Calculated properties

At the r²SCAN+rVV10 level, TiSnO2F4 (P-1) shows an average volume per atom of 12 Å3/atom.
At the r²SCAN level, NbTcOsAl (F-43m) shows an average volume per atom of 15 Å3/atom.
According to r²SCAN+rVV10, KPb12MoS14 (P1) has an average volume per atom of 26 Å3/atom.
According to r²SCAN+rVV10, Si5C5H2 (Cmc21) has an average volume per atom of 10 Å3/atom.